Mg2NiO3 (11-20) surface (#164), 8.9 Å thick film
functional: rigid-ion Morse (force field)
surface energy: 2.0 J m⁻²

SrPtGa3 (#107)
functional: DFT-r2SCAN
a-axis lattice constant: 4.373 angstrom
lattice constant c: 10.68 angstrom
D_calc: 7.998 g cm⁻³
mean nearest-neighbour distance: 2.671 angstrom
smallest interatomic separation: 2.502 angstrom

SnSi5 (#156), arsenic on the silicon site (AsSi) (site 5 of 10), substitution level 1/30
functional: LAK
DOS within ~0.4 eV of EF: 0.119 states/eV per atom

FeBiO4 (110) surface (#109), 9.7 Å thick film
functional: DFT-PBEsol
magnetic moment: 0.5 Bohr magnetons per atom

Pd4CuAl3 (110) surface (#123), 6.4 Å thick film
functional: DFT-PBEsol
DOS within ~0.2 eV of EF: 0.406 states/eV per atom

SnMoTe4 (#187)
functional: DFT-r2SCAN
remark: doubtful
DOS within ~0.4 eV of EF: 0.375 states/eV per atom

PtBi2Se (#166)
functional: DFT-r2SCAN
computed bandgap energy: 0.0 eV

RuRh2Pt (#139)
functional: DFT-r2SCAN
DOS within ~0.2 eV of EF: 1.088 states/eV per atom
average band velocity magnitude at EF: 4.848 10⁵ m/s